Simulation summary

harmonic transition-state theory on r2SCAN+rVV10//rev-vdW-DF2 run on reaction SiH2OC(CH3)(CHC(CH3)(O))* → SiHOC(CH3)(CHC(CH3)(O))* + H* on Ni/Si-terminated NiSi(010) (axes b < a < c) (remark: the same calculation in rev-vdW-DF2 missed its lab check on barriers) finished: log10 of the forward rate constant in s⁻¹ (200 °C) = 12.3, log10 of the forward rate constant in s⁻¹ (300 °C) = 12.5, log10 of the forward rate constant in s⁻¹ (400 °C) = 12.6, log10 of the backward rate constant in s⁻¹ (300 °C, per site at unit coverages) = 11.8
harmonic transition-state theory on r2SCAN+rVV10//rev-vdW-DF2 run on the reaction CH3* → CH2* + H* on Al-terminated θ-CuAl2(001) precovered with 8.2 CH3 per nm², 1.46 nm² cell (remark: the same calculation in rev-vdW-DF2 missed its lab check on clean surfaces' barriers; the surface itself rearranges; the layer rearranges into a higher form than its reference, and a lower one may exist) finished: log10 of the forward rate constant in s⁻¹ (200 °C) = -4.7, log10 of the forward rate constant in s⁻¹ (300 °C) = -1.6, log10 of the forward rate constant in s⁻¹ (400 °C) = 0.6, log10 of the backward rate constant in s⁻¹ (300 °C, per site at unit coverages) = -0.4
harmonic transition-state theory on optB88-vdW//rev-vdW-DF2 run on the reaction acac* + H2O* → Hacac* + OH* on Ir(111), Hacac: acetylacetone (enol), acac: acetylacetonate (remark: the same calculation in rev-vdW-DF2 missed its lab check on barriers) finished: log10 of the forward rate constant in s⁻¹ (200 °C, per site at unit coverages) = 7.9, log10 of the forward rate constant in s⁻¹ (300 °C, per site at unit coverages) = 8.6, log10 of the forward rate constant in s⁻¹ (400 °C, per site at unit coverages) = 9.1
harmonic transition-state theory on RPBE//rev-vdW-DF2 run on the reaction CH2C(O)O* → CH2* + CO2* on Ru(0001) finished: log10 of the forward rate constant in s⁻¹ (200 °C) = 3.9, log10 of the forward rate constant in s⁻¹ (300 °C) = 5.7, log10 of the forward rate constant in s⁻¹ (400 °C) = 7.0, log10 of the backward rate constant in s⁻¹ (300 °C, per site at unit coverages) = 6.7
harmonic transition-state theory on r2SCAN+rVV10//rev-vdW-DF2 run on loss of one H atom from adsorbed CHOH to the Rh(211) surface, leaving COH* and H* (remark: the same calculation in rev-vdW-DF2 missed its lab check on barriers; no saddle, as the path falls straight to the products; the slab's lower magnetic state isn't used) finished: log10 of the forward rate constant in s⁻¹ (200 °C) = 10.3, log10 of the forward rate constant in s⁻¹ (300 °C) = 10.9, log10 of the forward rate constant in s⁻¹ (400 °C) = 11.3, log10 of the backward rate constant in s⁻¹ (300 °C, per site at unit coverages) = 4.8
harmonic transition-state theory on optB88-vdW//rev-vdW-DF2 run on the reaction SiHI2* → SiHI* + I* on Mo(111) (remark: the same calculation in rev-vdW-DF2 missed its lab check on barriers; the saddle is mainly another motion than the bond's breaking; a reactant or product has no intact minimum; further bonds break past the saddle) finished: log10 of the forward rate constant in s⁻¹ (200 °C) = 12.0, log10 of the forward rate constant in s⁻¹ (300 °C) = 12.1, log10 of the forward rate constant in s⁻¹ (400 °C) = 12.1
harmonic transition-state theory on optB88-vdW//rev-vdW-DF2 run on C2H2(a) → 2 CH(a) over the N/Ti-terminated TiN(100) facet (remark: the same calculation in rev-vdW-DF2 missed its lab check on barriers) finished: log10 of the forward rate constant in s⁻¹ (200 °C) = -3.1, log10 of the forward rate constant in s⁻¹ (300 °C) = -0.4, log10 of the forward rate constant in s⁻¹ (400 °C) = 1.6, log10 of the backward rate constant in s⁻¹ (300 °C, per site at unit coverages) = 8.6, log10 of the reaction probability per collision from the gas (300 °C) = -11.7
harmonic transition-state theory on r2SCAN+rVV10//rev-vdW-DF2 run on CH2CHCH2O + O → CH2CHCHO + OH reaction with all species adsorbed on Cu(111) (remark: the same calculation in rev-vdW-DF2 missed its lab check on barriers) finished: log10 of the forward rate constant in s⁻¹ (200 °C, per site at unit coverages) = 4.9, log10 of the forward rate constant in s⁻¹ (300 °C, per site at unit coverages) = 6.2, log10 of the forward rate constant in s⁻¹ (400 °C, per site at unit coverages) = 7.2, log10 of the backward rate constant in s⁻¹ (300 °C, per site at unit coverages) = 1.6
harmonic transition-state theory on r2SCAN+rVV10//rev-vdW-DF2 run on loss of one Cl atom from adsorbed SiCl4 to the W(110) surface, leaving SiCl3* and Cl* (remark: the same calculation in rev-vdW-DF2 missed its lab check on barriers; the saddle is mainly another motion than the bond's breaking) finished: log10 of the forward rate constant in s⁻¹ (200 °C) = 11.6, log10 of the forward rate constant in s⁻¹ (300 °C) = 11.7, log10 of the forward rate constant in s⁻¹ (400 °C) = 11.8, log10 of the backward rate constant in s⁻¹ (300 °C, per site at unit coverages) = -12.7, log10 of the reaction probability per collision from the gas (300 °C) = 0.0
harmonic transition-state theory on rev-vdW-DF2 run on elementary step CH3C(CH)NH2* + * → CH3C(CH)NH* + H* on CoSi2(111) with Si termination (remark: this method missed its lab check on barriers) finished: log10 of the forward rate constant in s⁻¹ (200 °C) = 5.5, log10 of the forward rate constant in s⁻¹ (300 °C) = 6.7, log10 of the forward rate constant in s⁻¹ (400 °C) = 7.5, log10 of the backward rate constant in s⁻¹ (300 °C, per site at unit coverages) = 1.1
harmonic transition-state theory on optB88-vdW//rev-vdW-DF2 run on Mo(cyclo[CCHCHCHCH])* → Mo* + cyclo[CCHCHCHCH]* on Si-terminated Mo3Si(110) (remark: the same calculation in rev-vdW-DF2 missed its lab check on barriers; a much lower path may exist) finished: log10 of the forward rate constant in s⁻¹ (200 °C) = -11.2, log10 of the forward rate constant in s⁻¹ (300 °C) = -6.8, log10 of the forward rate constant in s⁻¹ (400 °C) = -3.7, log10 of the backward rate constant in s⁻¹ (300 °C, per site at unit coverages) = 5.8
harmonic transition-state theory on rev-vdW-DF2 run on elementary step *SiHF → *SiF + *H on tetragonal-phase MoSi2(110) with mixed Mo/Si termination (remark: this method missed its lab check on barriers) finished: log10 of the forward rate constant in s⁻¹ (200 °C) = 6.6, log10 of the forward rate constant in s⁻¹ (300 °C) = 7.8, log10 of the forward rate constant in s⁻¹ (400 °C) = 8.6, log10 of the backward rate constant in s⁻¹ (300 °C, per site at unit coverages) = 7.8